Simulation summary

dhcp Co(0001) surface, film thickness 14.1 Å by MACE-MPA-0 (machine-learned potential) => surface energy σ 2.24 J m⁻² [experiment: Co (phase not stated): mean surface energy = 2.282 J/m² (high temperature, printed temperature unit doubtful)]
PdSb2(111) surface in Pa-3, film thickness 3.7 Å by DFT (PBEsol) => surface energy σ 0.54 J m⁻²
AgCrSe2 in R3m, (11-20) surface, 7.5 Å film by DFT (PBE) => surface energy σ 0.45 J m⁻²
Ti2Cu in I4/mmm, (001) surface, 5.3 Å film by r2SCAN meta-GGA => surface energy σ 2.79 J m⁻²
Nb in Im-3m, (001) surface, 6.6 Å film by optB86b-vdW (remark: doubtful: it includes the strain energy of another functional's geometry) => surface energy σ 2.89 J m⁻² [experiment: Nb (Im-3m): mean surface energy = 2.1 J/m² (high temperature, near melting point)]
InGaAsSb in R3m, (11-20) surface, 8.8 Å film by PBEsol+D3(BJ) (remark: doubtful: it includes the strain energy of another functional's geometry) => surface energy σ 0.76 J m⁻²
orthorhombic ZnSiN2 in Pna21, (010) surface, 12.6 Å film by PET-MAD-S 1.6 (machine-learned potential) => surface energy σ 2.15 J m⁻²
rock-salt CrTe(001) surface, film thickness 17.2 Å by r²SCAN+rVV10 (remark: doubtful: it includes the strain energy of another functional's geometry) => surface energy σ 0.55 J m⁻²